Calculated properties

When EuLa2O2F4 (P-3m1, No. 164) is calculated with r²SCAN (remark: the magnetic order is undecided), the magnetic moment per atom is 0.8 μ_B/atom.

We ran r²SCAN on divanadium nitride (V2N) (Pnnm, No. 58) and found that its magnetic moment per atom is 0.0 μ_B/atom.

We ran r²SCAN on VTaFe2O6 (R3, No. 146) and found that its magnetic moment per atom is 0.2 μ_B/atom.

We ran r²SCAN on Lu4Tm2S9 (P1, No. 1) (remark: 4f moments left out) and found that its magnetic moment per atom is 0.0 μ_B/atom.

We ran r²SCAN on Rh4CaBaP4 (P4/mmm, No. 123) and found that its magnetic moment per atom is 0.0 μ_B/atom.

When Li4EuSb2 (R-3m) is calculated with r2SCAN+rVV10 (remark: the magnetic order is undecided), the magnetic moment per atom is 1.0 μ_B/atom.

When HfTiO4 (P-4m2) is calculated with HSE06, the magnetic moment per atom is 0.0 μ_B/atom.

We ran r2SCAN+rVV10 on SnCs4Te3 (R3m, No. 160) and found that its magnetic moment per atom is 0.0 μ_B/atom.

We ran r2SCAN+U+rVV10 on Co2Cs2O5 (R32, No. 155) and found that its magnetic moment per atom is 0.0 μ_B/atom.

When FeCoMg2O4 (Imma, No. 74) is calculated with r2SCAN+U, the magnetic moment per atom is 0.9 μ_B/atom.

We ran PBE on Ni2BeSi2 (P-3m1) and found that its magnetic moment per atom is 0.0 μ_B/atom.

We ran r²SCAN on Cs3PO3S (P21/m, No. 11) and found that its magnetic moment per atom is 0.0 μ_B/atom.

When CdBaCs2Sb2 (Pmc21, No. 26) is calculated with r2SCAN+rVV10, the magnetic moment per atom is 0.0 μ_B/atom.

We ran HSEsol on Mg3CaCsP3 (Pmm2, No. 25) and found that its magnetic moment per atom is 0.0 μ_B/atom.

When OsTiSrKO6 (F-43m, No. 216) is calculated with r2SCAN+U, the magnetic moment per atom is 0.0 μ_B/atom.

When PaCsS3 (Cmcm, No. 63) is calculated with r2SCAN+rVV10, the magnetic moment per atom is 0.0 μ_B/atom.